First-principles data

We ran SevenNet-l3i5 (machine-learned potential) on CoPtSi in P63/mmc (remark: without LO-TO splitting) and found that its highest-frequency Γ mode without LO–TO splitting is 369 cm^-1.
When HfPtS3Te in P3m1 (+1.5% uniaxial strain along [0001]) is calculated with TPSS, the strong-absorption edge at α = 10 × 10⁴ cm⁻¹ is 1.322 eV, the R(589 nm) is 36.91 %, the refractive index at a wavelength of 589 nm is 3.501, the 589 nm extinction coefficient is 1.391, the refractive index at a wavelength of 193 nm is 1.917 and the 193 nm extinction coefficient is 2.036.
We ran DFT-r2SCAN on Ba6TiO8 in No. 225 and found that its G_VRH is 42.89 GPa, its isotropic Young's modulus in the Voigt–Reuss–Hill (VRH) scheme is 109.8 GPa, its elastic stiffness constant C12 is 52.42 GPa, its elastic stiffness constant C44 is 40.73 GPa and its Poisson's ratio νH in the Hill approximation is 0.280.
We ran DFT (LDA) on LaFe2Sn in P63/mmc (on the lattice of LaFe2Ge) and found that its electronic density of states near the Fermi level (within about 0.2 eV) is 0.764 states/eV per atom, its near-EF spin polarization is -14.41 %, its maximum spin magnetic moment on a single atom is 1.218 Bohr magnetons and its mL (most magnetic element) is 0.024 Bohr magnetons.
When NbPd2 in No. 71 is calculated with DFT-HSE06 (remark: doubtful: it includes the strain energy of another functional's geometry), the E_f is -0.54 eV/atom.
When Rb4ZnCdSiSn in Cm is calculated with DFT-HSE06, the calculated smallest valence-to-conduction band gap at the same k-point is 0.838 eV.
When MgBeCd2Te4 in No. 156 is calculated with DFT-r2SCAN, the volume per atom is 31.7 Å3/atom.
We ran DFT-r2SCAN on Sc2Hf5ZrN8 in No. 139 (under 4 GPa pressure) and found that its lattice parameter a is 6.356 angstrom, its c-axis lattice parameter is 8.988 angstrom, its ρ_calc is 10.84 g/cc, its mean nearest-neighbor separation is 2.234 angstrom, its shortest Sc–neighbor distance in the first coordination shell is 2.247 angstrom and its maximum first-shell bond length around scandium is 2.248 angstrom.
Experimentally, TiCo2Sn (Fm-3m) has a saturation moment per atom of 0.472 μB (Heusler, L2_1). We ran rSCAN on Heusler TiCo2Sn and found that its magnetic moment is 0.50 Bohr magnetons per atom.
We ran r²SCAN+D3(BJ) on NbW3Se7Te in No. 156 and found that its elastic stiffness constant C33 is 53.86 GPa, its elastic stiffness constant C44 is 15.13 GPa and its Poisson's ratio νH in the Hill approximation is 0.241.
We ran N12-SX on Mg3NiO4 in Cmmm (remark: doubtful) and found that its electron effective mass is 1.89 m_0.
We ran BEEF-vdW on NaSrGeNbO6 in No. 216 and found that its electron effective mass is 1.28 m_0.